At the r2SCAN+rVV10 level, a Cl atom (bonded to Si of the surface; accepting an H bond from N) of reacted SiH2Cl2 (split into ClH4NSi (with NH2 from the slab, with no bond to the surface) and Cl (on Si)) on Si(100)-(2×1), with one NH2 and one H on each dimer, and every NH2 on the same side of the row (coverage 0.85 per nm²) (remark: other products may be lower) shows a bond length Cl-Si (to the surface) of 2.11 Å, a hydrogen-bond length from H to its acceptor (accepted from N) of 2.57 Å and a height above the adsorbate-free surface's top heavy atom of 0.3 Å.